Calculated properties

formation of cyclo[CH2CH2CHCHCH]* and H* from cyclo[CH2CH2CH2CHCH]* on the Ir(111) facet by harmonic transition-state theory on optB88-vdW//rev-vdW-DF2 (remark: the same calculation in rev-vdW-DF2 missed its lab check on barriers) => lg(k_fwd/s⁻¹) at 200 °C 7.9, lg(k_fwd/s⁻¹) at 300 °C 8.9, lg(k_fwd/s⁻¹) at 400 °C 9.7, log10 of the reverse rate constant in s⁻¹ at 300 °C, per site at unit coverages 6.3, log10 of the fraction of gas-phase collisions with the surface that lead to reaction at 300 °C 0.0
tetragonal PbTiO3 with N replacing O at the 180° domain wall on (100), a, b lattice-matched to SrTiO3, defect charge -1 e, position (0, 0.5, 0.5) in fractions of the non-polar parent unit cell, 1 defect/65 Å² of domain wall, wall constrained to stay flat while moving by LDA on r2SCAN+rVV10 geometries (remark: not checked against measurements; uncorrected for its images' field, which can attract the wall; may not be converged with the cell's length) => barrier to the wall stepping through the defect in the more favorable direction 0.314 eV, energy barrier for the domain wall to step through the defect in the harder direction 0.352 eV, overall energy barrier for the domain wall to pass the defect, easier direction 0.408 eV, highest overall energy barrier for domain-wall motion past the defect in the harder direction 0.409 eV
gaseous TiCl2(OH), name: dichloro(hydroxo)titanium by ωB97X-D3(BJ) => Ti–Cl distance (center to ligand) 2.216 Å, Ti–O distance 1.763 Å, θ_Cl-Ti-Cl 120 degrees, chlorine–titanium–oxygen angle 120 degrees
bare W(110) surface, (cyclopentadienyl)tris(dimethylamido)hafnium adsorbed on a full inhibitor layer of acetylacetone (enol) (bound by Hacac → C5H7O2* + ½ H2; 2.7 per nm²), less one molecule per cell,, 1.48 nm² supercell by optB88-vdW//r2SCAN+rVV10 (remark: not checked against measurements) => molecular E_ads, negative for exothermic adsorption -1.87 eV
an isolated pair of neutral Al and Co atoms, lowest electronic state found, positive if the Co end is positive by scalar-relativistic r2SCAN => dipole moment at R = 1.6 Å 0.02 D, dipole moment at R = 1.8 Å 0.40 D, dipole moment at R = 2 Å 1.03 D
c-[C(CHCH2)CH(O)CHCHCHCH]* + O* → c-[C(CHCH)CH(O)CHCHCHCH]* + OH* on Ru(10-15) by optB88-vdW//rev-vdW-DF2 (remark: the same calculation in rev-vdW-DF2 missed its lab check) => activation energy relative to the separately adsorbed reactants 1.85 eV
bare Cu(111), reaction HfCp(NMe2)3 → C11H22HfN3* + H* (by C-H scission; HfCp(NMe2)3 = (cyclopentadienyl)tris(dimethylamido)hafnium) at a full inhibitor layer of benzenethiol (bound by PhSH → C6H5S* + ½ H2; 5.4 per nm²), less one molecule per cell,, 1.48 nm² cell by rev-vdW-DF2//r2SCAN+rVV10 (remark: not checked against measurements; a higher saddle may lie on the way; a surface atom is drawn up, over an unknown barrier; an unconfirmed saddle) => apparent barrier (transition state vs. separated reactants) 2.38 eV, activation energy from the adsorbed state 2.97 eV, change in transition-state energy due to the inhibitor (inhibited − uninhibited, most favorable site on each) 2.73 eV
amorphous oxide with a metal composition of In:Ga:Zn = 3:1:2, O atom (neighbours Ga at 1.86 Å (which has 5 O), Zn at 1.94 Å (4 O), Ga at 2.00 Å (5 O), Zn at 2.08 Å (4 O)), defect-free quenched configuration #2 by LAK ΔSCF on r2SCAN geometries (remark: not checked against measurements; a learned potential made the glass) => XPS chemical shift ΔEb of the O 1s level relative to its mean in the defect-free film 0.64 eV
single gas-phase pair of neutral Ni and Tc atoms, most stable electronic state found within the spin-unrestricted approach by scalar-relativistic r2SCAN => ⟨S^2⟩ at 1.3 Å separation 3.85, ⟨S^2⟩ at 1.4 Å separation 3.77, ⟨S^2⟩ at 1.5 Å separation 3.76, ⟨S^2⟩ at 1.6 Å separation 8.78, ⟨S^2⟩ at 1.8 Å separation 8.81, ⟨S^2⟩ at 2 Å separation 8.84
Mn_Cu at the (101)[010] symmetric tilt grain boundary in θ-CuAl2, one impurity atom per 0.92 nm² by GGA-PBEsol (remark: not checked against measurements; a lower structure of the clean boundary exists) => Rice-Wang change in work of separation per solute atom, solute at its most stable site on either fracture surface (negative if embrittling) 0.57 eV
molybdenite (MoS2) in P6_3/mmc, no. 194, nearest-neighbor N(S)–N(S) pair, 2H polytype, at the measured lattice, charge 0, atom: N with 1 N at 1.53 Å and 3 Mo at 2.03 Å, part of the defect by HSE06 ΔSCF on r2SCAN geometries (remark: such values missed their lab check) => N 1s core-level binding energy shift relative to substitutional N on the S site in charge state -1 2.63 eV
alpha-Al2O3, point defect Ru(Al), defects of charge -1 at 1×10²⁰ cm⁻³, 300 K, single-mode relaxation time approximation, no scattering by free electrons or holes by r2SCAN + T-matrix and Boltzmann transport (remark: this method missed its lab check on dopants that give free carriers; the defect's scattering is probably a little low) => vibrational frequency below which modes carry 50% of the phonon heat flux 3.9 THz, mean free path below which phonons carry 50% of the heat 49 nm
HfO2 in Pca21, Mo on Hf's site by DD-RSH-CAM => photoluminescence linewidth at 300 K for recombination of a conduction-band electron with the defect in charge state +1 0.73 eV
gas-phase dissociation FeH2(CO)2⁺ (rearranged) → FeH2(CO) + CO⁺ by ωB97M-V//ωB97X-D3(BJ) (remark: not checked against measurements; a ground state's spin is unsure) => reaction energy for dissociation at 0 K 8.83 eV
aqueous-phase scission of the silicon–oxygen bond in Si(OSiH3)2(OH)-OSiH3 (a molecular model for SiO2) by the H2PO4⁻ ion, microsolvated by 3 extra waters, 1 mol/L etchant, associative route by ωB97M-V/C-PCM//B3LYP-D4 (remark: this method missed its lab check) => largest free energy barrier at 25 °C measured from the reactants or any preceding minimum 53.3 kJ/mol, log₁₀(k_TST/s⁻¹) per bond (25 °C, [etchant] = 1 M) 3.4
reaction Sc(C2H5)Cp2* → Sc(C2H4)Cp2* + H* on Al/Sc-terminated Al3Sc(111) by optB88-vdW//rev-vdW-DF2 (remark: the same calculation in rev-vdW-DF2 missed its lab check) => activation energy from the adsorbed reactant 0.93 eV
model 2 of the amorphous SiO2/amorphous InGaZnO4 heterostructure, Ga atom (bonded to 5 O at 1.87 to 2.02 Å; 1.1 Å into the amorphous InGaZnO4 from the interface) in a stack by r2SCAN ΔSCF on HSE06 geometries (remark: atoms' shifts narrowly missed their lab check; one small model of the interface) => Ga 2p core-level shift with respect to the mean binding energy in the a-InGaZnO4 interior 0.00 eV
β-PbF2(111), reaction Pb* + 2 F* → Pb vacancy + PbF2(g) at a top Pb atom (originally bonded to 7 F), 1.35 nm² cell by r2SCAN+rVV10 (remark: not checked against measurements; the vacancy's form may be peculiar to r2SCAN+rVV10) => energy to desorb the etch product 2.88 eV
Cl occupying the oxygen site in amorphous 2:3:1 In-Ga-Zn oxide, in place of an O atom that had two Ga neighbors at 1.85 and 2.02 Å and one In neighbor at 2.09 Å by HISS (remark: a learned potential made the glass; not checked against measurements; one site in one model) => reaction energy Er for occupying the vacant O site from ½Cl2 (charge state going from 0 to +1, electron chemical potential at the CBM, negative if downhill) -1.49 eV, reaction energy Er for occupying the vacant O site from ½Cl2 (charge state going from +2 to +1, electron chemical potential at the CBM, negative if downhill) -1.77 eV
O_i point defect near the interface of a-Al2O3 on a-InGaZnO4, 3.9 Å into the amorphous InGaZnO4 from interface 1, bonded to 1 Ga + 2 O at charge +2, bonded to 1 Ga + 2 In at charge -2 by HSE06 hybrid DFT (remark: one site in one model) => net spin moment, q = -2 0.00 μ_B, nearest-neighbor distance of the O atom, to In, charge state -2 1.998 Å, IAO atomic charge of O for the defect in charge state -2 -0.82 e
amorphous oxide with a metal composition of In:Ga:Zn = 1:2:1, O atom (bonded to 1 In and 2 Ga; 3.36 Å from the defect) at an O vacancy (charge 0; the missing O was bonded to 3 Ga; nearest metals Ga at 1.5 Å, Ga at 1.7 Å, Ga at 2.6 Å, Ga at 3.4 Å and Zn at 3.4 Å) by r2SCAN meta-GGA (remark: such values missed their lab check; a learned potential made the glass) => C_Q(¹⁷O) 4.68 MHz, η (EFG) 0.11
methylated amorphous SiO2 (a model of SiOCH), with 2.8 Si-CH3 and 1.4 OH per nm², carrying the product of O-H* + Ru(C6H6)(chd) → O-Ru(C6H6)(chd·H)*, reaction Ru(C6H6)(chd·H)* + H2 → RuH(C6H6)* + chd·H2, 1.45 nm² surface unit cell, gas-phase pressure of 10 Pa by transition-state theory on ωB97M-V//r2SCAN+rVV10 (remark: not checked against measurements; a lower path may exist; an unconfirmed saddle; one patch of a glass that a learned potential made; the saddle may be that of another motion; the slab may have a lower form; with estimated vibrations) => log10 of the net rate per site in s⁻¹ at 150 °C, ignoring competing reactions -14.9, log10 of the net rate per site in s⁻¹ at 250 °C, ignoring competing reactions -11.2, log10 of the net rate per site in s⁻¹ at 350 °C, ignoring competing reactions -8.7, log10 of the net rate per site in s⁻¹ at 450 °C, ignoring competing reactions -6.9
gaseous SO2(OH), name: hydroxodioxosulfur by B2GP-PLYP-D3(BJ)//ωB97X-D3(BJ) (remark: not checked against measurements) => VIE 10.79 eV, adiabatic ionisation potential (AIP) 9.54 eV, vertical first electron affinity 2.30 eV, adiabatic electron affinity (EA_a) 3.21 eV, anion vertical detachment energy 3.90 eV
regular C-C bond with added H near the interface of SiO2 on the polar faces of 4H-SiC (model 4), depth 1.1 Å in the 4H-SiC, SiO2 on Si-face (0001), interface 1 by HISS (remark: one site in one model; the passivant doesn't stay bonded at the defect; the defect moves or rebonds away from this site; not checked against measurements) => energy required to remove the H atom to a free neutral atom at fixed defect charge 0 1.59 eV, BE w.r.t. free H atom (positive = bound, midgap EF in 4H-SiC) 1.59 eV